transition-state theory on optB88-vdW//r2SCAN+rVV10 gives the reaction C8H11O2Si* + H* → C6H6 + C2H6O2Si* at a full inhibitor layer of trimethoxy(phenyl)silane (bound by SiPh(OMe)3 + H* → SiC8H11O2* + CH4O; 2.5 per nm²) on amorphous HfO2 with 6.7 OH per nm² (1.19 nm² cell) (remark: r2SCAN+rVV10 missed its lab check on layers' densities and losses; one patch of a glass that a learned potential made; other bonds change too; with estimated vibrations) a log10 of the rate constant of the forward reaction in s⁻¹ (250 °C) of -4.0.

transition-state theory on rev-vdW-DF2//r2SCAN+rVV10 gives the reaction C8H17S* → C8H16 + SH* at a full inhibitor layer of 1-octanethiol (bound by OctSH → C8H17S* + ½ H2; 5.6 per nm²) on clean (100) surface of TiN (1.78 nm² surface unit cell) (remark: r2SCAN+rVV10 missed its lab check on layers' densities and losses; with estimated vibrations) a log10 of the rate constant of the forward reaction in s⁻¹ (250 °C) of -13.8.